First-principles data

Task: estimate the HSE06 on r²SCAN geometries result for an O atom (bonded to 2 Ga and 1 Zn; 2.55 Å from the defect) at an O vacancy holding one H (charge +1; as H on metal; the missing O was bonded to 3 Ga and 1 Zn; nearest metals Ga at 1.7 Å, Ga at 2.1 Å, Ga at 2.3 Å, Zn at 2.8 Å and Ga at 3.5 Å) in amorphous Ga-Zn-O with Ga:Zn = 5:1 (remark: such values missed their lab check; a learned potential made the glass).
Answer: ¹⁷O quadrupolar coupling constant C_Q 5.10 MHz

Task: estimate the RPBE ΔSCF on r²SCAN+rVV10 geometries result for a C atom (in C2H5; bonded to 3 H and C, and to Co of the surface) of the adsorbed product of the step ZnEt2 → ZnEt* + Et* on pristine cobalt (0001) substrate (adsorbate coverage of 1.19 per nm²) (remark: its lab check passed, but had no case like this; the product may have lower forms).
Answer: BE(C 1s) relative to the Fermi edge with single-line experimental calibration 284.63 eV

Q: What does LAK on r²SCAN geometries give for an O atom (bonded to 2 In and 2 Zn; 2.66 Å from the defect) at interstitial H (charge -1; as H on metal; nearest metals Zn at 1.8 Å, In at 2.0 Å, In at 2.1 Å, Zn at 2.9 Å and Zn at 2.9 Å) in amorphous In-Zn-O with In:Zn = 1:2 (remark: such values missed their lab check; a learned potential made the glass; usually not the lowest form at this charge; includes a lasting rearrangement of the glass)?
A: The ¹⁷O quadrupolar coupling constant C_Q is 2.35 MHz.

Q: What does RPBE//rev-vdW-DF2 give for the reaction SiBr2* → SiBr* + Br* on Si-terminated Mo5Si3(110) (remark: not checked against measurements)?
A: The reaction energy E_rxn, non-interacting separate adsorbates is -0.39 eV.

Task: estimate the r²SCAN+rVV10 result for a shorted capacitor of wurtzite Zn0.67Mg0.33O (0001) between Pd(111) electrodes (8 cation planes thick, ordered alloy with zigzag chains of the rarer cation, fcc Pd strained to fit the film, abrupt single-domain model, at the interface that the polarization points away from) (remark: not checked against measurements).
Answer: density of atomic contacts across the interface between film-side Mg and electrode-side Pd 11.0 per nm², min. contact length (film Mg to electrode Pd) 3.10 Å and interatomic distance averaged over Mg(film)···Pd(electrode) contacts 3.11 Å

Q: What does binary-encounter-Bethe (BEB) theory on G0W0 levels//ωB97X-D3(BJ) give for gaseous YMe (name: methylyttrium) (remark: not checked against measurements)?
A: The total electron ionization cross section at 50 eV is 10.6 Å², the total electron ionization cross section at 70 eV is 10.2 Å², the total electron ionization cross section at 100 eV is 9.33 Å², the total electron ionization cross section at 200 eV is 6.83 Å², the total electron ionization cross section at 500 eV is 3.80 Å² and the total electron ionization cross section at 1000 eV is 2.26 Å².

Q: What does r²SCAN+rVV10 give for an orthorhombic (Pca2_1) ZrO2(001) ferroelectric capacitor with Ru(0001) electrodes at zero bias (8 cation planes thick, hcp Ru strained to fit the film, abrupt single-domain model, polarization counted from cubic fluorite, polarized from bottom to top, with one O moved from the film's outermost layer into the electrode at the bottom interface, one per 80 Å², neutral cell) (remark: not checked against measurements; the electrode is strained by up to 5.5%)?
A: The defect-induced change in total Bader electron population of the bottom electrode's host atoms is -0.03, the defect-induced Bader electron gain of the top electrode's own atoms is 0.03, the Bader charge on the moved O atom is -0.91 e and the moved O depth into the electrode from its first metal plane is 0.51 Å.

Task: estimate the r2SCAN result for cleavage on the (100) plane of BeTe in F-43m (with a stepped cut in a cell of 5.66 × 5.66 Å) (remark: not checked against measurements; the clean faces are a reconstruction, which may need heat to form; may depend on the slab's thickness).
Answer: work of cleavage into two relaxed surfaces with the energetically most favourable structure found at the r2SCAN level 1.509 J m⁻²